Calculations on an extra Li atom in densified amorphous SiO2 (charge 0, mean over cells' lowest sites) with DD-PBE0 on r2SCAN geometries (remark: not checked against measurements; the glass is a bond-switching model; charge or spin leaves the guest in some cells) yield a solution energy (atomic Li reference) of -1.16 eV. With PBEsol on rescaled r2SCAN geometries, we obtain for interstitial F in TiAlN2 (space group I41/amd) (most stable site, F takes a site of N and pushes that atom out, F next to 2 Al and 3 Ti and 1 N, host N displaced off the lattice sites, F taken from F2 gas) (remark: not checked against measurements) a solution energy E$_{sol}$ excluding zero-point energy of 1.89 eV and an energy of dissolution (r2SCAN ZPVE included) of 1.93 eV.